| formula | space group | system | method | lowest Γ-point phonon frequency excluding acoustic modes (imaginary reported as negative) [1/cm] |
|---|---|---|---|---|
| LaAu$_{4}$In | F$\bar{4}$3m, cubic | on the lattice of LaCu4In | r²SCAN | -49.09 |
| cubic AuCu3N | Pm-3m | - | HSE | 115.5 |
| FeCuN | P4/nmm, tetragonal | at 12 GPa | GGA-PBEsol | 74.30 |
| Pb$_{3}$Ge$_{2}$Se$_{2}$Te$_{3}$ | Imm2, orthorhombic | - | r²SCAN | -112.8 |
| ZrPtPdZn | F$\bar{4}$3m, cubic | - | HSE03 | 82.55 |
| Hf$_{2}$VMo$_{2}$ | R$\bar{3}$m, rhombohedral | +3.6% uniaxial strain along [11-20], other dimensions held | r²SCAN | 117.3 |
| ordered Sn$_{0.125}$Ge$_{0.75}$Si$_{0.125}$ | P3m1, trigonal | - | N12 | 44.99 |
| La$_{2}$ZrScGe$_{2}$ | Immm, orthorhombic | - | PET-OMAD-S (machine-learned potential) | 84.68 |